Calculated properties

According to RPBE, diffusion of the interstitial O in bulk CsCl-type NiAl (remark: not checked against measurements) has an activation energy for migration of 0.09 eV.
According to HSE06 on r²SCAN+rVV10 geometries, wurtzite-type AlN with scandium substituted on 20.8% of the cation sites (0 GPa, one Al38Sc10N48 quasirandom supercell, lowest of the unconstrained ferroelectric switching paths found, 48 formula units) has a calculated VBM–CBM gap (at the transition state) of 4.49 eV.